DFT results

Compound & Case & Theory & Remark & Result \\
\hline
Ru(0001)-(1×1)-H with H in all fcc hollows & surface Ru atom (bonded to 2 H and 9 Ru, and to O of the adsorbate; level with the adsorbate-free surface's top heavy atom; one of 3 alike) beside reacted HCHO (turned into CH3O (with H from the slab, on Ru)), areal coverage of 0.99 per square nanometer & PBEsol ΔSCF on r2SCAN+rVV10 geometries & other products may be lower & Fermi-referenced Ru 3d5/2 XPS binding energy calibrated to a single measured peak 279.98 eV; XPS chemical shift of Ru 3d5/2 from the substrate component -0.01 eV \\
amorphous SiO2 with 4.1 OH/nm² & RuO4 adsorbed on a full inhibitor layer of benzotriazole (bound by benzotriazole + OH* → C6H4N3* + H2O; 2.1 per nm²), A = 1.45 nm², P = 10 Pa & transition-state theory on rev-vdW-DF2//r2SCAN+rVV10 & not checked against measurements; one patch of a glass that a learned potential made; the slab has a lower form; with estimated vibrations & lg θeq for molecular adsorption at 250 °C, with no reactions considered -7.4 \\
isolated slab of 6 cation layers cut parallel to the (001) plane of β-Ga2O3 (space group C2/m) & 2×1 slab supercell, top and bottom each binding 1 H2O per 37 Å² cell, (hkl) in the 12.2 × 3.0 × 5.8 Å setting & one-shot HSE06 on r2SCAN+rVV10 orbitals and geometries & the same calculation in r2SCAN+rVV10 missed its lab check & surface energy (mean of both faces, relative to the crystal and free H2O at 0 K) 0.60 J m-2; reaction energy per H2O taken up by the bare film (negative if exothermic) -1.975 eV \\
gaseous AlCpH2 & name: (cyclopentadienyl)dihydridoaluminium & ωB97M-V without VV10//ωB97X-D3(BJ) & not checked against measurements & isotropic static electronic polarizability 11.9 Å³ \\